Formula	Space group	System	experimental value	Theory	Remark	Result
Si5 Sn1	No. 44	-	-	GFN1-xTB (tight binding)	-	compression modulus 84 GPa
ordered Cs₀.₅Rb₁.₅KAs	No. 156	-	-	HISS	-	theoretical smallest direct gap 0.852 eV
SrRu2O6	P-31m	-0.8% biaxial strain in the (10-10) plane	-	DFT (r2SCAN)	-	strain energy per atom 0.601 meV atom⁻¹; ⟨σ_∥⟩ (tension positive) -0.968 GPa
ordered AgGaS₀.₅Te₁.₅	No. 5	-	-	DFT-PBEsol	without LO-TO splitting	top zone-centre optical mode 307 cm-1
Ca4N2HCl	R-3m	-	-	hybrid DFT (HSE06)	-	compression modulus 58 GPa
zinc-blende MgSe	F-43m	-	band gap = 4.05 eV (zinc blende, 300 K)	hybrid DFT (HSE06)	-	theoretical band gap E_g 3.64 eV
BaPdInSi2	I4mm	-	-	SevenNet-l3i5 (machine-learned potential)	-	V/N 22.5 A^3/atom
ordered CsBa₀.₅Sr₀.₅Bi	No. 115	-	-	PET-OMAD-S (machine-learned potential)	-	V/N 50.8 A^3/atom